Calculated properties

According to optB88-vdW on rev-vdW-DF2 geometries, an ordered monolayer of the carboxylic acid C7H5F9O2 (R-COOH → RCOO* + H*, R = 1H,1H,2H,2H-perfluorohexyl, H* on a surface anion) on clean (-111) surface of monoclinic ZrO2 (grafting density 2.25 molecules/nm², 1 per simulation cell) (remark: not checked against measurements) has a reaction energy per molecule relative to the uncoated surface and gas-phase molecules (negative = favorable) of -3.14 eV.